{"compound": "bare Ni(111)", "system": "ordered monolayer of the thiol C10H5F17S (R-SH → RS* + ½ H2, R = 1H,1H,2H,2H-perfluorodecyl), 2.4 molecules per nm², 1 per cell", "method": "r²SCAN+rVV10 on rev-vdW-DF2 geometries", "remark": "not checked against measurements; uncertain by about 0.2 μB", "change in the ferromagnetic slab's spin moment on coating [μB per molecule]": -0.3}
{"compound": "amorphous 5:1:6 indium-gallium-zinc oxide", "system": "O atom (neighbours Zn at 1.96 Å (which has 5 O), Zn at 1.98 Å (3 O), Zn at 1.99 Å (5 O), Zn at 2.30 Å (5 O), Zn at 2.44 Å (5 O); 3.79 Å from the defect) at an O vacancy holding one H (charge -1; as H on metal; the missing O was bonded to 2 In and 2 Zn; nearest metals Zn at 2.0 Å, In at 2.0 Å, Zn at 2.2 Å, In at 2.4 Å and Zn at 3.1 Å)", "method": "DFT (r2SCAN)", "remark": "such values missed their lab check; a learned potential made the glass; it may ionize in a larger cell; metals trap two of the electrons, and in HSE06 such forms are almost never as stable as charge +1", "quadrupole coupling C_Q of ¹⁷O [MHz]": -1.77, "field-gradient asymmetry η": 0.63}